C2H6Cd [P21/c]; r²SCAN+rVV10; electron DOS mass m$_{de}$: 2.1 m_0; effective density of states for electrons at T = 300 K: 7.4e+19 per cm³; energy of the next conduction band above the lowest one: 0.17 eV; hole effective mass: 1.7 m_0; m$_{dh}$*: 6.0 m_0; effective density of states in the valence band at 300 K: 3.7e+20 per cm³